First-principles data

film of NbSi2 on InAlP2(110) by r2SCAN with HSE06 band edges (remark: this method failed a lab check: a barrier's change between two contacts on one III–V crystal; this method failed a lab check: a barrier's change between two nitrides or other such compounds on Si or Ge) -> n-SBH 0.961 eV, p-SBH 1.27 eV
Fm-3m Pt(111) on I-42d CdSnAs2(110) by r2SCAN+rVV10 with HSE06 band edges (remark: this method failed a lab check: a barrier's change between two metals on one substrate) -> n-SBH -0.430 eV, p-SBH 0.621 eV
trigonal MgAl2C2(10-11) with a tetragonal Hf2Ge(101) overlayer by r2SCAN+rVV10 with HSE06 band edges (remark: this method failed a lab check: a barrier's change between two metals on one substrate) -> n-SBH 1.33 eV, p-SBH 1.20 eV
Pmn21 WTe2(001) on Pca21 HfO2(110) by r2SCAN+rVV10 with HSE06 band edges (remark: this method failed a lab check: a barrier's change between two metals on one substrate) -> n-SBH 3.52 eV, p-SBH 2.52 eV
mullite-type Bi2Al4O9(100) with a bcc Ta(110) overlayer by r2SCAN+rVV10 with HSE06 band edges (remark: this method failed a lab check: a barrier's change between two metals on one substrate) -> n-SBH 0.653 eV, p-SBH 3.21 eV
Ni(111)/SrMoO4(001) interface by r2SCAN+rVV10 with HSE06 band edges -> n-SBH 1.04 eV
Pt(111)/Ti-terminated PbTiO3(100) interface by r2SCAN+rVV10 with HSE06 band edges -> n-SBH 1.52 eV
tetragonal AlInP2(100) [zincblende (110)] with a hexagonal Sr(10-11) overlayer by r2SCAN+rVV10 with HSE06 band edges (remark: this method failed a lab check: a barrier's change between two metals on one substrate) -> n-SBH 1.40 eV, p-SBH 0.791 eV
orthorhombic Gd3GaO6(110) with a cubic YMg(100) overlayer by r2SCAN+rVV10 with HSE06 band edges (remark: this method failed a lab check: a barrier's change between two metals on one substrate; 4f levels left out) -> n-SBH 1.14 eV, p-SBH 4.18 eV
cubic CdSe(100) with a rock-salt ErAs(100) overlayer, lattice match 2 by r2SCAN+rVV10 with HSE06 band edges (remark: this method failed a lab check: a barrier's change between two metals on one substrate; 4f levels left out) -> n-SBH 0.00470 eV, p-SBH 1.39 eV
P63/mmc Hf(10-10) on Pna21 MgGeN2(100) by r2SCAN+rVV10 with HSE06 band edges (remark: this method failed a lab check: a barrier's change between two metals on one substrate) -> n-SBH 1.51 eV, p-SBH 2.65 eV
hexagonal InN(0001)A with a cubic NiMnSb(111) overlayer by r2SCAN+rVV10 with HSE06 band edges (remark: this method failed a lab check: a barrier's change between two metals on one substrate) -> n-SBH -0.599 eV, p-SBH 1.28 eV
Aem2 Ta3S2(010) on Pnma SrTa2O6(100) by r2SCAN+rVV10 with HSE06 band edges (remark: this method failed a lab check: a barrier's change between two metals on one substrate) -> n-SBH 1.21 eV, p-SBH 3.59 eV
hexagonal ScAl3C3(0001) with an orthorhombic Pd3Te2(010) overlayer by r2SCAN+rVV10 with HSE06 band edges (remark: this method failed a lab check: a barrier's change between two metals on one substrate) -> n-SBH 0.793 eV, p-SBH -0.0629 eV
monolayer α-In2Se3 (octahedral In down) on PtTe2 by r2SCAN+rVV10 with HSE06 band edges (remark: this method failed a lab check: a barrier's change between two contacts, against spectra) -> n-SBH -0.447 eV, p-SBH 1.99 eV
stannite Cu2CdSnTe4(001) with a rutile IrO2(110) overlayer by r2SCAN+rVV10 with HSE06 band edges (remark: this method failed a lab check: a barrier's change between two metals on one substrate) -> n-SBH 0.388 eV, p-SBH 0.124 eV
tetragonal ZnCN2(110) with a trigonal NiTe2(0001) overlayer by r2SCAN+rVV10 with HSE06 band edges (remark: this method failed a lab check: a barrier's change between two metals on one substrate) -> n-SBH 3.05 eV, p-SBH 1.87 eV
monoclinic ZnSiO3(110) with a cubic RuAl(100) overlayer, lattice match 2 by r2SCAN+rVV10 with HSE06 band edges (remark: this method failed a lab check: a barrier's change between two metals on one substrate) -> n-SBH 2.26 eV, p-SBH 3.29 eV
hexagonal MoTe2(0001) with a L10 MnPt(110) overlayer by r2SCAN+rVV10 with HSE06 band edges (remark: this method failed a lab check: a barrier's change between two metals on one substrate) -> n-SBH 0.323 eV, p-SBH 0.885 eV
Ba(110)/Sc2O3(110) interface by r2SCAN+rVV10 with HSE06 band edges -> n-SBH 1.03 eV
trigonal GaPO4(10-12) with a fcc Pb(110) overlayer by r2SCAN+rVV10 with HSE06 band edges (remark: this method failed a lab check: a barrier's change between two metals on one substrate) -> n-SBH 2.86 eV, p-SBH 3.86 eV
rhombohedral GeTe(11-20) with a tetragonal Ni3P(110) overlayer by r2SCAN+rVV10 with HSE06 band edges (remark: this method failed a lab check: a barrier's change between two metals on one substrate) -> n-SBH 0.798 eV
zinc-blende ZnTe(110) with a hexagonal PdTe(10-11) overlayer, lattice match 2 by r2SCAN+rVV10 with HSE06 band edges (remark: this method failed a lab check: a barrier's change between two metals on one substrate) -> n-SBH 1.44 eV, p-SBH 0.595 eV
P4/nmm CuMnAs(001) on Fm-3m NiO(100) by r2SCAN+rVV10 with HSE06 band edges (remark: this method failed a lab check: a barrier's change between two metals on one substrate) -> n-SBH 2.58 eV, p-SBH 2.05 eV
In(101)/baddeleyite-type ZrO2(111) interface by r2SCAN+rVV10 with HSE06 band edges -> n-SBH 0.995 eV
I41md NbP(103) on Ia-3 Lu2O3(110) by r2SCAN+rVV10 with HSE06 band edges (remark: this method failed a lab check: a barrier's change between two metals on one substrate) -> n-SBH 2.41 eV, p-SBH 3.30 eV
film of TiSi2 on Cd2SeTe(110) by r2SCAN with HSE06 band edges (remark: this method failed a lab check: a barrier's change between two contacts on one III–V crystal; this method failed a lab check: a barrier's change between two nitrides or other such compounds on Si or Ge) -> n-SBH -0.244 eV, p-SBH 1.34 eV
film of MoSi2 on Si(111), with interfacial Sb by r2SCAN with HSE06 band edges (remark: this method failed a lab check: a barrier's change on adding atoms) -> n-SBH 0.469 eV, p-SBH 0.650 eV
tetragonal Cu2ZnGeS4(103) with a hexagonal Mg(10-10) overlayer, lattice match 3 by r2SCAN+rVV10 with HSE06 band edges (remark: this method failed a lab check: a barrier's change between two metals on one substrate) -> n-SBH 0.383 eV, p-SBH 1.28 eV
cubic Si(111) with a cubic Ir(110) overlayer, lattice match 4 by r2SCAN+rVV10 with HSE06 band edges (remark: this method failed a lab check: a barrier's change between two metals on one substrate) -> n-SBH 0.500 eV, p-SBH 0.616 eV [expt.: Ir on Si: Schottky barrier for electrons 0.914 eV (single crystal, (100) face, n-type Si, polycrystalline randomly oriented Ir, current-voltage), Schottky barrier for holes 0.25 eV ((001) face, laterally homogeneous, image-force corrected, I/V)]
perovskite YScO3(001) with a δ-NbN(100) overlayer by r2SCAN+rVV10 with HSE06 band edges (remark: this method failed a lab check: a barrier's change between two metals on one substrate) -> n-SBH 2.22 eV, p-SBH 4.09 eV
tetragonal CuInS2(101) with a trigonal TiSe2(0001) overlayer by r2SCAN+rVV10 with HSE06 band edges (remark: this method failed a lab check: a barrier's change between two metals on one substrate) -> n-SBH 0.572 eV, p-SBH 0.617 eV